Calculated properties

Calculations on Mg2Al (Pnma) with LDA (remark: doubtful: it includes the strain energy of another functional's geometry) yield an E_f of 0.03 eV atom⁻¹.

Calculations on Co4Ni (Immm) (+0.8% biaxial strain in the (100) plane) with r2SCAN yield an electronic density of states near the Fermi level (within about 0.2 eV) of 0.877 states/eV per atom, a spin polarisation near the Fermi level of -69.81 % and a maximum site-projected spin moment of 1.931 μB.

Calculations on NiV (Pmma, #51) with MEAM (force field) (remark: without LO-TO splitting) yield a maximum zone-center phonon frequency (no LO-TO splitting) of 392 cm⁻¹.

Calculations on AlAuLa (P-6m2, #187) with optB88-vdW yield an E_f of -0.74 eV atom⁻¹.

Calculations on Pd2Sc (Fd-3m, #227) with r2SCAN (remark: doubtful: two programs disagree under PBEsol) yield a volume of 17.2 Å^3/atom.

Calculations on Na2ZnCdAs2 (P-4m2) with r2SCAN yield a directionally averaged hole effective mass (harmonic mean) of 0.162 m_0.

Calculations on AgAlCd2Se4 (I-42m, #121) with PET-MAD-S 1.6+D3(BJ) (machine-learned potential) yield a c44 of 22.75 GPa, a Poisson's ratio from the Hill-averaged bulk and shear moduli of 0.365, a longitudinal wave velocity of the polycrystalline aggregate of 3.752 km s⁻¹, a shear sound speed (polycrystalline) of 1.731 km s⁻¹ and a Debye temperature from elastic constants of 195.6 K.

Calculations on Br3ClGeTl2 (Immm, #71) with r2SCAN yield an E_f of -0.94 eV atom⁻¹.

With LAK, we obtain for CuHfRh2 (P4/mmm, #123) an E_f of -0.67 eV atom⁻¹.

Calculations on TlY3 (Pm-3m, #221) (biaxially strained by +0.75% in the (111) plane) with HSE06 (remark: without LO-TO splitting) yield a maximum zone-center phonon frequency (no LO-TO splitting) of 168 cm⁻¹.

Calculations on AgMgP (P4/nmm, #129) with HSE06 yield a modulus of rigidity (Hill average) of 37.43 GPa, a VRH Young's modulus of 97.61 GPa, a c11 of 138.6 GPa, a c12 of 38.60 GPa, a c13 of 65.01 GPa and a c33 of 134.9 GPa.

Calculations on BaClF (P4/nmm, #129) with PBEsol yield an a of 4.341 angstrom, a unit cell dimension c of 7.158 angstrom, a crystal density of 4.722 g cm⁻³ and an average nearest-neighbour interatomic distance of 2.803 angstrom. As measured, it has a = 4.394 Å (PbFCl type) and a density of 4.51 g/cm³ (tetragonal, 291 K).

Calculations on B8CrMn (P2/m, #10) with PET-OMat-S (machine-learned potential) yield a volume of 7.3 Å^3/atom.

Calculations on La2LuO6Sc (Pm, #6) with PBEsol yield a theoretical minimum direct band gap of 3.542 eV.

With MACE-MPA-0 (machine-learned potential), we obtain for Si4TiW (P4/nmm, #129) a frequency of the lowest Γ-point optical mode (negative values denote imaginary frequencies) of 87.30 cm⁻¹.

Calculations on Al5AuMoTi (Pmm2, #25) with PBEsol yield a compression modulus of 137 GPa.

Calculations on BaO8P2Sc (P-3m1, #164) with r2SCAN yield an E_f of -2.92 eV atom⁻¹.

With LDA, we obtain for MgNi3 (I4/mmm, #139) (same cell size and shape as Pd3Mg) a ⟨vF⟩ of 1.573 10⁵ m/s, a spin polarisation near the Fermi level of -65.56 % and a maximum site-projected spin moment of 0.483 μB.

With PBEsol, we obtain for CdGeNa2O4 (I-4, #82) a volume of 14.6 Å^3/atom.

Calculations on CoInMgZr (F-43m, #216) with LDA yield a c44 of 73.49 GPa, a Poisson's ratio from the Hill-averaged bulk and shear moduli of 0.316, a longitudinal wave velocity of the polycrystalline aggregate of 5.167 km s⁻¹, a shear sound speed (polycrystalline) of 2.678 km s⁻¹ and a Debye temperature from elastic constants of 353.1 K.

With HSE06, we obtain for AgMgScSe3 (Cm, #8) a theoretical band gap of 2.73 eV.

With HSE06, we obtain for La2O12Sr2W2Zn (R-3, #148) a volume of 13.0 Å^3/atom.

Calculations on Ag2CaGa4Y (Amm2, #38) (ε = -4.5% along [100], all other strain components zero) with PET-MAD-S 1.6 (machine-learned potential) yield a strain energy Es of 17.00 meV/atom and a uniaxial stress (tension positive) of -6.448 GPa.

Calculations on antiperovskite AlCLu3 (Pm-3m, #221) with HSE06 yield a theoretical band gap of 0.00 eV.